DFT results

r²SCANh run on BiTa3O10 (space group Pmm2) finished: calculated Eg^dir = 1.37 eV, density = 7.63 g/cm3, energy above the lowest-energy combination of other phases = 152 meV atom⁻¹